First-principles data

* tetragonal LuNi₂Si₂ (space group I4/mmm): r2SCAN (remark: not checked against measurements) total Fermi surface area, summed over both spins 31.5 Å⁻², ⟨v_F⟩ 5.39 ×10⁵ m/s, electronic density of states at the Fermi energy, N(E_F) 0.634 states/(eV atom)
* tetragonal HfNi₂Si₂ (space group I4/mmm): r2SCAN (remark: not checked against measurements) total Fermi surface area, summed over both spins 31.5 Å⁻², ⟨v_F⟩ 5.99 ×10⁵ m/s, electronic density of states at the Fermi energy, N(E_F) 0.468 states/(eV atom)
* hexagonal niobium(II) sulfide (NbS) (space group P6̄m2): r²SCAN + SOC (remark: not checked against measurements) total Fermi surface area, summed over both spins 37.0 Å⁻², ⟨v_F⟩ 6.22 ×10⁵ m/s, electronic density of states at the Fermi energy, N(E_F) 0.636 states/(eV atom)
* titanium silicocarbide MAX phase: PBEsol (remark: not checked against measurements) total Fermi surface area, summed over both spins 19.9 Å⁻², ⟨v_F⟩ 5.49 ×10⁵ m/s, electronic density of states at the Fermi energy, N(E_F) 0.352 states/(eV atom)
* Li (space group Im-3m): r²SCAN + SOC (remark: not checked against measurements) total Fermi surface area, summed over both spins 31.7 Å⁻², ⟨v_F⟩ 9.56 ×10⁵ m/s, electronic density of states at the Fermi energy, N(E_F) 0.433 states/(eV atom)
* IrO2 (space group P42/mnm): RPBE (remark: not checked against measurements) total Fermi surface area, summed over both spins 24.8 Å⁻², ⟨v_F⟩ 3.45 ×10⁵ m/s, electronic density of states at the Fermi energy, N(E_F) 0.516 states/(eV atom)
* cubic Rh₂As (space group Fm3̄m): PBEsol (remark: not checked against measurements) total Fermi surface area, summed over both spins 29.8 Å⁻², ⟨v_F⟩ 8.22 ×10⁵ m/s, electronic density of states at the Fermi energy, N(E_F) 0.345 states/(eV atom)
* B2 AuZn: r2SCAN (remark: not checked against measurements; the lattice has imaginary phonons at 295 K in one or more functionals) total Fermi surface area, summed over both spins 36.9 Å⁻², ⟨v_F⟩ 15.8 ×10⁵ m/s, electronic density of states at the Fermi energy, N(E_F) 0.227 states/(eV atom)
* Heusler MgNi2In (space group Fm-3m): LAK (remark: not checked against measurements) total Fermi surface area, summed over both spins 39.9 Å⁻², ⟨v_F⟩ 6.45 ×10⁵ m/s, electronic density of states at the Fermi energy, N(E_F) 0.589 states/(eV atom)
* CrB-type HfAl (space group Cmcm): r²SCAN + SOC (remark: not checked against measurements) total Fermi surface area, summed over both spins 24.0 Å⁻², ⟨v_F⟩ 5.90 ×10⁵ m/s, electronic density of states at the Fermi energy, N(E_F) 0.514 states/(eV atom)
* L12 lanthanum tristannide (space group Pm3̄m): PBEsol (remark: not checked against measurements; the lattice has imaginary phonons at 295 K in one or more functionals) total Fermi surface area, summed over both spins 32.9 Å⁻², ⟨v_F⟩ 9.47 ×10⁵ m/s, electronic density of states at the Fermi energy, N(E_F) 0.666 states/(eV atom)
* cubic Li₂AuIn (space group F4̄3m): PBEsol (remark: not checked against measurements) total Fermi surface area, summed over both spins 31.6 Å⁻², ⟨v_F⟩ 11.1 ×10⁵ m/s, electronic density of states at the Fermi energy, N(E_F) 0.304 states/(eV atom)
* Pt7Cu (space group Fm-3m): r2SCAN (remark: not checked against measurements) total Fermi surface area, summed over both spins 60.7 Å⁻², ⟨v_F⟩ 5.57 ×10⁵ m/s, electronic density of states at the Fermi energy, N(E_F) 1.24 states/(eV atom)
* CsCl-type IrAl: r²SCAN + SOC (remark: not checked against measurements) total Fermi surface area, summed over both spins 12.0 Å⁻², ⟨v_F⟩ 8.20 ×10⁵ m/s, electronic density of states at the Fermi energy, N(E_F) 0.185 states/(eV atom)
* MnP-type platinum monosilicide: LAK (remark: not checked against measurements; the lattice has imaginary phonons at 295 K in one or more functionals) total Fermi surface area, summed over both spins 18.1 Å⁻², ⟨v_F⟩ 8.27 ×10⁵ m/s, electronic density of states at the Fermi energy, N(E_F) 0.220 states/(eV atom)
* hexagonal LaRh₃Si₂ (space group P6/mmm): LAK (remark: not checked against measurements; the lattice has imaginary phonons at 295 K in one or more functionals) total Fermi surface area, summed over both spins 16.9 Å⁻², ⟨v_F⟩ 8.35 ×10⁵ m/s, electronic density of states at the Fermi energy, N(E_F) 0.225 states/(eV atom)
* MoIr3 (space group P63/mmc): r²SCAN + SOC (remark: not checked against measurements) total Fermi surface area, summed over both spins 31.2 Å⁻², ⟨v_F⟩ 5.28 ×10⁵ m/s, electronic density of states at the Fermi energy, N(E_F) 0.573 states/(eV atom)
* CoSn-type NiIn: HSE06 (remark: not checked against measurements; this method has a lower state, which isn't used) total Fermi surface area, summed over both spins 22.7 Å⁻², ⟨v_F⟩ 9.68 ×10⁵ m/s, electronic density of states at the Fermi energy, N(E_F) 0.304 states/(eV atom)
* alpha-titanium aluminium carbide 312: TASK (remark: not checked against measurements) total Fermi surface area, summed over both spins 15.1 Å⁻², ⟨v_F⟩ 4.77 ×10⁵ m/s, electronic density of states at the Fermi energy, N(E_F) 0.273 states/(eV atom)
* damiaoite (PtIn₂): TASK (remark: not checked against measurements) total Fermi surface area, summed over both spins 32.0 Å⁻², ⟨v_F⟩ 13.2 ×10⁵ m/s, electronic density of states at the Fermi energy, N(E_F) 0.342 states/(eV atom)
* Li2PtIn (space group F-43m): PBEsol (remark: not checked against measurements) total Fermi surface area, summed over both spins 32.8 Å⁻², ⟨v_F⟩ 9.60 ×10⁵ m/s, electronic density of states at the Fermi energy, N(E_F) 0.354 states/(eV atom)
* orthorhombic palladium monosilicide: TASK (remark: not checked against measurements) total Fermi surface area, summed over both spins 22.5 Å⁻², ⟨v_F⟩ 9.12 ×10⁵ m/s, electronic density of states at the Fermi energy, N(E_F) 0.235 states/(eV atom)
* tetragonal LuOs₂Si₂ (space group I4/mmm): RPBE (remark: not checked against measurements) total Fermi surface area, summed over both spins 25.8 Å⁻², ⟨v_F⟩ 5.11 ×10⁵ m/s, electronic density of states at the Fermi energy, N(E_F) 0.564 states/(eV atom)
* CsCl-type AuCd: TASK (remark: not checked against measurements; the lattice has imaginary phonons at 295 K in one or more functionals) total Fermi surface area, summed over both spins 32.8 Å⁻², ⟨v_F⟩ 16.9 ×10⁵ m/s, electronic density of states at the Fermi energy, N(E_F) 0.230 states/(eV atom)